Simulation summary

crystal	space group	functional	result
BaAu2SiS4	I222	r2SCAN+rVV10	Bader partial charge averaged over Ba sites 1.56 e; Bader partial charge averaged over Au sites 0.09 e; Bader partial charge averaged over Si sites 2.65 e; Bader partial charge averaged over S sites -1.10 e
CrFe14Zn	Cmmm	r2SCAN meta-GGA	Bader partial charge averaged over Cr sites 0.45 e; Bader partial charge averaged over Fe sites -0.02 e; Bader partial charge averaged over Zn sites -0.14 e
Ta3FeB7	Cmcm	r2SCAN meta-GGA	Bader partial charge averaged over Ta sites 1.55 e; Bader partial charge averaged over Fe sites 0.32 e; Bader partial charge averaged over B sites -0.71 e
CuRuO4	I4_1/a	r2SCAN+U+rVV10	Bader partial charge averaged over Cu sites 1.04 e; Bader partial charge averaged over Ru sites 2.21 e; Bader partial charge averaged over O sites -0.81 e
Ni8Pd	I4/mmm	r2SCAN meta-GGA	Bader partial charge averaged over Ni sites 0.05 e; Bader partial charge averaged over Pd sites -0.40 e
HfRh3B	Pm-3m	r2SCAN meta-GGA	Bader partial charge averaged over Hf sites 1.90 e; Bader partial charge averaged over Rh sites -0.64 e; Bader partial charge averaged over B sites 0.04 e
NaFeNbS3	P21/m	r2SCAN meta-GGA	Bader partial charge averaged over Na sites 0.88 e; Bader partial charge averaged over Fe sites 0.61 e; Bader partial charge averaged over Nb sites 1.75 e; Bader partial charge averaged over S sites -1.08 e
Ca2YNi9	R-3m	r2SCAN meta-GGA	Bader partial charge averaged over Ca sites 1.25 e; Bader partial charge averaged over Y sites 1.72 e; Bader partial charge averaged over Ni sites -0.47 e
TiRuC	P-62m	r2SCAN meta-GGA	Bader partial charge averaged over Ti sites 1.57 e; Bader partial charge averaged over Ru sites -0.22 e; Bader partial charge averaged over C sites -1.36 e
Sr2Rh4InGe3	P-4m2	r2SCAN meta-GGA	Bader partial charge averaged over Sr sites 1.40 e; Bader partial charge averaged over Rh sites -0.79 e; Bader partial charge averaged over In sites 0.43 e; Bader partial charge averaged over Ge sites -0.02 e
Hf3TiCu2	P4mm	r2SCAN meta-GGA	Bader partial charge averaged over Hf sites 0.59 e; Bader partial charge averaged over Ti sites 0.92 e; Bader partial charge averaged over Cu sites -1.22 e
La2Pd3Al4Ge	P-4m2	r2SCAN meta-GGA	Bader partial charge averaged over La sites 1.53 e; Bader partial charge averaged over Pd sites -2.35 e; Bader partial charge averaged over Al sites 1.37 e; Bader partial charge averaged over Ge sites -1.48 e
Cs2NiWS4	Fddd	r2SCAN+rVV10	Bader partial charge averaged over Cs sites 0.82 e; Bader partial charge averaged over Ni sites 0.36 e; Bader partial charge averaged over W sites 1.62 e; Bader partial charge averaged over S sites -0.91 e
Ba2Rh3Bi4	Fmmm	r2SCAN+rVV10	Bader partial charge averaged over Ba sites 1.25 e; Bader partial charge averaged over Rh sites -0.61 e; Bader partial charge averaged over Bi sites -0.17 e
Tl3Er2TmS6	C2/m	r2SCAN+rVV10	Bader partial charge averaged over Tl sites 0.62 e; Bader partial charge averaged over Er sites 1.96 e; Bader partial charge averaged over Tm sites 1.97 e; Bader partial charge averaged over S sites -1.29 e
La5Si2Sb	I4/mcm	r2SCAN meta-GGA	Bader partial charge averaged over La sites 1.05 e; Bader partial charge averaged over Si sites -1.68 e; Bader partial charge averaged over Sb sites -1.89 e